Computed values

Crystal	Symmetry	Method	Color coordinate L*	a* coordinate in CIELAB color space	b* (CIELAB color)	Chroma (C*_ab)
VNi2Pt2	C2/m	r²SCAN	86	1	-2	2
orthorhombic La3Cu3Zn	Cmcm, No. 63	r²SCAN	85	-3	8	9
monoclinic Y2Ni2Si	C2/c, No. 15	r²SCAN	76	4	1	4
tetragonal CaInSn2	P4/mmm, No. 123	r²SCAN	90	1	1	1
cubic Sr3Pd20Si6	Fm-3m, No. 225	r²SCAN	76	6	6	8
orthorhombic LaSiBi	Cmcm, No. 63	r2SCAN+rVV10	73	1	-3	3
YScCTe	P63mc	r²SCAN	68	-3	11	12
trigonal Sn3Se2S	P-3m1, No. 164	r2SCAN+rVV10	82	0.00	-5	5